{"formula": "InAl₇N₈", "sg": "Cm, #8", "case": "neutral v_Al (site 2 of 5), 32-atom cell", "xc": "revPBE0", "remark": "doubtful", "calculated widest gap near the Fermi level [eV]": 2.107}
{"formula": "InGa3As2Sb2", "sg": "C2", "case": "Ti substituting for In, 1 in 4", "xc": "HSE06", "lattice constant a [Å]": 13.33, "lattice constant b [Å]": 6.000, "lattice constant c [Å]": 6.032, "mean distance from the doped site to its 4 nearest neighbours [Å]": 2.649, "change in volume per atom [%]": -0.525}
{"formula": "ScSb₃Se₃Te₃", "sg": "Cm, #8", "xc": "HSE06+D3", "lattice constant a [Å]": 7.084, "lattice constant b [Å]": 4.093, "lattice constant c [Å]": 20.03}
{"formula": "Sr₃SeTe₂", "sg": "C2/m, #12", "xc": "r2SCAN+D3(BJ)", "calculated widest gap near the Fermi level [eV]": 2.178, "calculated gap between filled and empty levels [eV]": 2.178}
{"formula": "MgPd₁₄Sb", "sg": "P4/mmm, #123", "case": "Pt_Pd (site 1 of 5), 1 in 28", "xc": "PBEsol", "density of states within about 0.4 eV of the Fermi level [states/eV per atom]": 1.170}
{"formula": "LuCuO₂(112̄0) slab", "sg": "R3̄m, #166", "case": "6.8 Å film", "xc": "AM05", "calculated band gap [eV]": 2.02}
{"formula": "PtCu3", "sg": "P63/mmc", "case": "(0001) surface, 6.3 Å film", "xc": "HSE06", "remark": "doubtful", "work function [eV]": 5.01}
{"formula": "V₂MoAl", "sg": "P4₂/mmc, #131", "case": "W_Mo, 25% W", "xc": "rVV10", "density of states within about 0.4 eV of the Fermi level [states/eV per atom]": 1.175}
{"formula": "Mg₂In₄Ga", "sg": "P1, #1", "case": "Sn_In (site 8 of 8), 1 in 16", "xc": "LDA", "density of states within about 0.4 eV of the Fermi level [states/eV per atom]": 0.406}
{"formula": "Mn₆Co₅Ga(010) slab", "sg": "Cmmm, #65", "case": "12.0 Å film", "xc": "HSE06", "net magnetic moment [μB per atom]": 2.60}
{"formula": "Bi₂Sb₄S₄Te₅", "sg": "Cm, #8", "case": "2D sheet, 1 layer", "xc": "PBEsol+D3", "hole mass (harmonic mean over directions) [m_e]": 0.287}
{"formula": "In₈P₅Sb₃", "sg": "P1, #1", "case": "As_Sb (site 1 of 3), 1 in 6", "xc": "PBEsol", "remark": "doubtful: it relaxed to a cell whose proportions differ from the given one's by over 8%", "substitution energy [eV]": -0.37}
{"formula": "BaSc₂As₂(100) slab", "sg": "I4/mmm, #139", "case": "4.4 Å film", "xc": "vdW-DF3-opt1", "density of states within about 0.2 eV of the Fermi level [states/eV per atom]": 1.317}
{"formula": "CoPt₃(111) slab", "sg": "Pm3̄m, #221", "case": "4.4 Å film", "xc": "optB86b-vdW", "remark": "doubtful: it includes the strain energy of another functional's geometry", "surface energy [J/m²]": 2.03}
{"formula": "Y₂TeSe", "sg": "R3m, #160", "case": "neutral Te_Se, 28-atom cell, from the pure elements", "xc": "r2SCAN", "formation energy [eV]": 1.28}
{"formula": "Co₂AsO₄Cl", "sg": "P2₁/m, #11", "case": "Mo_As, 1 in 4", "xc": "PBEsol", "substitution energy [eV]": -2.47}
{"formula": "Hf₂Si(100) slab", "sg": "I4/mcm, #140", "case": "13.0 Å film", "xc": "HISS", "remark": "doubtful: it includes the strain energy of another functional's geometry", "surface energy [J/m²]": 2.92}
{"formula": "MgHg2Te3", "sg": "Cm", "case": "I substituting for Te (next to 2 Hg and 2 Mg), 1 in 18", "xc": "r2SCAN", "lattice constant a [Å]": 8.077, "lattice constant b [Å]": 13.95, "lattice constant c [Å]": 7.571, "mean distance from the doped site to its 4 nearest neighbours [Å]": 3.174, "change in volume per atom [%]": 1.763}
{"formula": "Hf₄Te₃SH₄Br₄", "sg": "R3m, #160", "xc": "rev-vdW-DF2", "volume [Å³ per atom]": 20.1}
{"formula": "Co₂NiCu₂", "sg": "R3̄m, #166", "xc": "PET-OMat-S (machine-learned potential)", "bulk modulus [GPa]": 175}
{"formula": "CoPt₄Ni", "sg": "P4/mmm, #123", "xc": "PBEsol", "lattice constant a [Å]": 2.709, "lattice constant c [Å]": 11.14, "density [g/cm³]": 18.24, "mean distance to the nearest neighbour [Å]": 2.594, "shortest distance between two atoms [Å]": 2.588}
{"formula": "Zr₂VSe₆", "sg": "R3̄, #148", "case": "2D sheet, 1 layer", "xc": "rVV10", "formation energy [eV per atom]": -0.93}
{"formula": "Ba2CdAsBi", "sg": "Cmc21", "case": "(110) surface, 4.6 Å film", "xc": "PBEsol", "electron affinity [eV]": 2.08}
{"formula": "LaThPt4Si4", "sg": "C2/m", "case": "Al substituting for Si (site 2 of 2), 1 in 12", "xc": "r2SCAN", "remark": "doubtful: the cells may differ in a second way, such as a distortion that only some of them made, so their differences needn't come from the stated change", "density of states within about 0.4 eV of the Fermi level [states/eV per atom]": 0.430}